Formula; Theory; Remark; Conduction offset (film less substrate) [eV]
F-43m ZnTe(110) on Pbca PdSe2(001); r2SCAN+rVV10 with HSE06 band edges; -; 1.02
tetragonal Pb2ZrTiO6(110) [perovskite (100)] covered by orthorhombic CuSbS2(001); r2SCAN+rVV10 with HSE06 band edges; this method missed its lab check; 0.01
P63/mmc AgCoO2(0001) on P63/mmc BN(0001); r2SCAN+rVV10 with HSE06 band edges; this method missed its lab check; 0.09
cubic PbS(100) covered by tetragonal CaO2(001); r2SCAN+rVV10 with HSE06 band edges; this method missed its lab check; 2.39